Compound  Space group  Case  Method  Remark  Binding energy of the lowest-energy configuration found (positive = attractive) [eV]
tetragonal CuAl2  I4/mcm, no. 140  interstitial-interstitial C–O complex, theta-phase crystal structure, 96 atomic sites per supercell  PBEsol on rescaled r2SCAN geometries  not checked against measurements  0.135